[rev-vdW-DF2//r2SCAN+rVV10] (101)-oriented alpha-cristobalite SiO2 with a silanol number of 4.9 OH/nm2 (all single silanols), reaction O-Ti(OEt)3* + H → O-Ti(OEt)2* + EtOH (ligand's removal by a hydrogen atom; following O-H* + Ti(OEt)4 → O-Ti(OEt)3* + EtOH; the grafted Ti is bonded to one O of the surface), 1.63 nm² cell (remark: not checked against measurements): energy barrier relative to the adsorbed reactants = 0.10 eV, ΔETS (vs. separated reactants) = 0.00 eV, reverse barrier from the adsorbed products = 0.83 eV, effective barrier with desorption included (largest climb from any state to a later one along the reaction path) = 0.67 eV
[r2SCAN with a full core hole] amorphous InGaZnO_x (In/Ga/Zn molar ratio 2/3/1), O atom (neighbours Zn at 1.96 Å (which has 4 O), In at 2.11 Å (5 O), In at 2.23 Å (6 O), In at 2.46 Å (5 O); 2.14 Å from the defect) at an O vacancy (charge +2; the missing O was bonded to 2 In and 1 Ga; nearest metals In at 1.7 Å, Ga at 2.1 Å, In at 2.5 Å, Ga at 2.8 Å and Zn at 3.0 Å), 1 eV broadening, energy scale calibrated to ZnO's measured peak (remark: such values missed their lab check; a learned potential made the glass; includes a lasting rearrangement of the glass): oxygen K-edge XAS onset (0.25 Mb cross-section threshold) = 531.48 eV, normalized first moment of the O K-edge XAS spectrum over 528–548 eV = 538.13 eV, O K-edge XAS peak position (1st of 2 peaks) = 532.6 eV, O K-edge XAS peak position (peak 2 of 2) = 538.4 eV
[HISS] wurtzite ZnO (P63mc), Re on Zn's site, net spin 1 μB at charge +4 and 2 μB at charge +3 (remark: an unsure charge correction; such values missed their lab check): reorganisation energy λ for q = +4, starting at the q = +3 equilibrium geometry = 1.07 eV, HR factor, q = +4, starting at the q = +3 geometry = 34, 1D effective phonon energy ħΩ, charge +4, +4/+3 CCD = 28 meV, reorganisation energy λ for q = +3, starting at the q = +4 equilibrium geometry = 1.16 eV, HR factor, q = +3, starting at the q = +4 geometry = 35, 1D effective phonon energy ħΩ, charge +3, +4/+3 CCD = 29 meV
[r2SCAN+rVV10//rev-vdW-DF2] the reaction AlH(CH3)2* → Al(CH3)2* + H* on Al/Ir-terminated IrAl(110) precovered with 3.9 Al per nm², 1.02 nm² cell (remark: the same calculation in rev-vdW-DF2 missed its lab check on clean surfaces' barriers; no saddle was found on the path): energy of the highest point on the proposed reaction path with respect to the isolated adsorbed products = 1.38 eV, apparent barrier along the proposed path, referenced to the gas-phase reactant = -1.68 eV
[HSE06 on r2SCAN geometries] a-In-Ga-O (cation ratio In:Ga = 1:2), O atom (bonded to 3 Ga at 1.81 to 2.10 Å), defect-free, quenched sample 7 (remark: such values missed their lab check; a learned potential made the glass): nuclear quadrupole coupling constant C_Q of ¹⁷O = 5.77 MHz
[RPBE on rescaled r2SCAN geometries] molybdenum phosphide (MoP) (No. 187), carbon trapped by the phosphorus vacancy, C next to 6 Mo (remark: not checked against measurements): vacancy trapping energy of interstitial carbon neglecting zero-point energy (positive when trapping is favorable) = 4.34 eV, Eb(C–vacancy) for interstitial C (positive = bound, incl. r²SCAN ZPE) = 4.36 eV
[r2SCAN+rVV10] amorphous Y2Si2O7 network, one Ar atom, at one cell's bottleneck, in a ring of 3 Y, 2 Si and 5 O atoms, centred 1.37 Å from the nearest atom of the undisturbed glass, closest contact Ar to O 2.49 Å, at the transition state (remark: a learned potential made the glass; bonds of the glass change): ω_harm of the guest (highest mode, fixed host) = 310 cm⁻¹, 2nd largest harmonic wavenumber of the guest species with the host immobilized = 230 cm⁻¹
[r2SCAN+rVV10] (111) facet of In2O3 in the bixbyite structure, hydroxylated to 3.4 bridging OH per nm², surface O atom (bonded to 2 In, and to C of the adsorbate; 0.7 Å below the adsorbate-free surface's top heavy atom) beside intact adsorbed HCOOH, coverage 0.56 per nm² (remark: at best metastable, as a reacted form is lower): smallest bonded O–In distance = 2.12 Å, largest bonded O–In distance = 2.19 Å, length of the O-C bond to the adsorbed species = 1.42 Å
[harmonic transition-state theory on optB88-vdW//rev-vdW-DF2] reaction TiCpCl3* + SiH3* → TiCpCl2* + SiH3Cl* on Si-terminated C49-TiSi2(021) (axes a < c < b) (remark: the same calculation in rev-vdW-DF2 missed its lab check on barriers; the surface itself rearranges; only an estimate, as no saddle converged): log10 kb (s⁻¹ per site, unit coverages) at 300 °C = -2.2
[r2SCAN+rVV10//rev-vdW-DF2] NbF5* → NbF4* + F* on the Si-terminated NbSi2(10-12) surface with 6.5 CH3/nm² preadsorbed, 1.53 nm² cell (remark: the same calculation in rev-vdW-DF2 missed its lab check on clean surfaces' barriers; the surface itself rearranges; an adsorbed state may be short-lived; the layer rearranges into a higher form than its reference, and a lower one may exist; may include a further rebuilding of the surface; only an estimate, as no saddle converged): Ea from the adsorbed reactant = 0.94 eV
[PBE0-D3(BJ)//ωB97X-D3(BJ)] abstraction reaction Ti(CH3)Cl3 + H → Ti(CH2)Cl3 + H2 in the gas phase (remark: the same calculation in ωB97M-V missed its lab check on transition metals' reaction enthalpies): enthalpy of reaction at 298 K = -12.2 kJ/mol
[r2SCAN+rVV10] P42/nmc-phase Hf0.75Zr0.25O2 whose cation sites are 6.25% Al and whose O sites are 1.56% vacant, the vacancies compensating the dopant, stress-free, one quasi-random Hf23Zr7Al2O63 cell (remark: the tetragonal cell is distorted, and is tetragonal only on average): calculated density = 9.128 g cm⁻³